DFT results

MgSc2O (space group R-3m) by HSE12s → cell volume per atom 17.1 Å³/atom
C3Mo4V2 (space group P31m) by SevenNet-l3i5 (machine-learned potential) → cell volume per atom 12.1 Å³/atom